Within HSE06 on r2SCAN geometries, an O atom (bonded to 2 In, 1 Ga and 1 Zn; 3.81 Å from the defect) at interstitial H (charge +1; as a hydroxyl; nearest metals Ga at 2.4 Å, In at 2.7 Å, In at 2.7 Å, Ga at 3.0 Å and Zn at 3.3 Å) in a-InGaZnO (In:Ga:Zn = 1:3:2) (remark: such values missed their lab check; a learned potential made the glass) is found to have a C_Q(¹⁷O) of -3.18 MHz.
An O atom (neighbours Ga at 1.85 Å (which has 4 O), In at 2.15 Å (6 O), In at 2.37 Å (4 O), In at 2.44 Å (4 O); 3.06 Å from the defect) at an O vacancy (charge 0; the missing O was bonded to 2 In and 1 Zn; nearest metals In at 1.7 Å, In at 2.0 Å, Zn at 2.6 Å, Ga at 3.4 Å and Ga at 3.7 Å) in InGaZnO4 in the amorphous phase was studied in LAK on r2SCAN geometries (remark: such values missed their lab check; a learned potential made the glass), where its C_Q(¹⁷O) equals 3.48 MHz and its asymmetry parameter η of the electric field gradient tensor equals 0.76.
An O atom (bonded to 1 In, 1 Ga and 2 Zn; 2.81 Å from the defect) at interstitial H (charge -1; as a hydroxyl; nearest metals In at 2.6 Å, Zn at 2.6 Å, In at 2.6 Å, In at 2.6 Å and Zn at 2.7 Å) in amorphous In-Ga-Zn oxide (In:Ga:Zn = 2:1:1) was studied in r²SCAN (remark: such values missed their lab check; a learned potential made the glass; it may ionize in a larger cell; metals trap two of the electrons, and in HSE06 such forms are almost never as stable as charge +1), where its C_Q(¹⁷O) equals 2.14 MHz and its asymmetry parameter η of the electric field gradient tensor equals 0.83.
An O atom (neighbours Ga at 1.84 Å (which has 3 O), Ga at 1.89 Å (4 O), In at 2.14 Å (2 O); 3.08 Å from the defect) at an O vacancy holding one H (charge -1; as H on metal; the missing O was bonded to 1 Ga and 2 Zn; nearest metals Ga at 1.9 Å, Zn at 2.0 Å, Zn at 2.5 Å, Zn at 3.5 Å and Zn at 3.6 Å) in amorphous In-Ga-Zn oxide (In:Ga:Zn = 1:1:4) was studied in HSE06 on r2SCAN geometries (remark: such values missed their lab check; a learned potential made the glass; metals trap two of the electrons, and in HSE06 such forms are almost never as stable as charge +1; includes a lasting rearrangement of the glass), where its C_Q(¹⁷O) equals 4.48 MHz and its asymmetry parameter η of the electric field gradient tensor equals 0.67.
Within r2SCAN with semicore states, an O atom (bonded to 3 Ga at 1.89 to 1.94 Å) in Ga2O3 in the amorphous phase (quenched structure 2, no defects) (remark: such values missed their lab check; a learned potential made the glass) is found to have a C_Q(¹⁷O) of 5.73 MHz.
Within r²SCAN, an O atom (bonded to 4 In; 2.99 Å from the defect) at an O vacancy (charge +2; the missing O was bonded to 3 In; nearest metals In at 2.5 Å, In at 2.9 Å, In at 3.2 Å, In at 3.6 Å and In at 3.8 Å) in In2O3 in the amorphous phase (remark: such values missed their lab check; a learned potential made the glass; includes a lasting rearrangement of the glass) is found to have a C_Q(¹⁷O) of -1.76 MHz and an asymmetry parameter η of the electric field gradient tensor of 0.27.
An O atom (bonded to 3 In and 1 Zn at 2.07 to 2.44 Å) in a-InGaZnO (In:Ga:Zn = 3:2:1) (quenched structure 2, no defects) was studied in r²SCAN (remark: such values missed their lab check; a learned potential made the glass), where its C_Q(¹⁷O) equals 2.92 MHz and its asymmetry parameter η of the electric field gradient tensor equals 0.10.